Calculations on GaInSbAs in P3m1, trigonal with GGA-PBEsol yield a crystal density of 5.544 g cm⁻³, an average distance from each atom to its closest neighbor of 2.610 angstrom, a unit-cell parameter a of 4.294 angstrom, a unit-cell edge length c of 7.152 angstrom and a ⟨d⟩ from the Sb site to its 4 NNs of 2.718 angstrom. Calculations on B1 lanthanum monoantimonide (2 GPa) with r²SCAN yield an electronic density of states near the Fermi level (within about 0.2 eV) of 0.087 states/eV per atom. With GGA-PBEsol, we obtain for an ultrathin sheet of Sn3CdO4 (in-plane uniaxial ε = +2%, ⊥ shortest lattice translation) (remark: doubtful) an ionization potential (IP) of 4.51 eV. Calculations on InGa3P4 in R3m (+1.6% biaxial strain in the (11-20) plane) with PET-OMAD-S (machine-learned potential) yield an energy relative to the unstrained structure of 5.073 meV per atom and a mean in-plane normal stress in the tension-positive convention of 2.355 GPa. Calculations on wurtzite cadmium(II) selenide (uniaxial [0001] strain of -0.5%) with HSE06@PBE yield a computed minimum direct energy gap of 1.321 eV. In experiments on unstrained CdSe (P63mc), the band gap is 1.7 eV (bulk). With GGA-PBEsol, we obtain for MoSnNa2O6 in R-3, rhombohedral a volume per atom of 11.7 A^3/atom. With LDA, we obtain for GaSc2YN4 in P4/mmm, tetragonal (at the lattice parameters of YSc2InN4) a bulk modulus B0 of 153 GPa. Calculations on Ca2TiFeO6 in P4/mmm with GGA-PBEsol yield a total magnetic moment per atom of 0.27 Bohr magnetons per atom. With LDA, we obtain for MoWTaTi in Cmm2, orthorhombic ((010) biaxial strain, ε = -0.8%) a unit-cell parameter a of 3.142 angstrom, a unit-cell edge length b of 4.560 angstrom, a unit-cell edge length c of 8.691 angstrom, a crystal density of 13.57 g cm⁻³, an average distance from each atom to its closest neighbor of 2.652 angstrom and a shortest bond length from Ta to its first coordination sphere of 2.705 angstrom. With rSCAN, we obtain for TlZnAg6 in P4/mmm, tetragonal (remark: doubtful: it includes the strain energy of another functional's geometry) a formation energy of 0.05 eV atom⁻¹. Calculations on Bi2Te in P-3m1 (+0.75% biaxial strain in the (0001) plane) with SevenNet-l3i5 (machine-learned potential) yield a volume per atom of 36.1 A^3/atom. With LDA, we obtain for CuPt-ordered InP0.5As0.5 (uniaxial [0001] strain of +0.5%) (remark: without LO-TO splitting) a highest phonon wavenumber at q = 0 (without LO–TO splitting) of 309 1/cm.